Calculated properties

* SrPb2B3P3O15 (space group C2): revTPSS (remark: doubtful: it includes the strain energy of another functional's geometry) energy relative to the composition-weighted average of PbBPO₅ and SrBPO₅ in their P3221 forms -0.566 meV/atom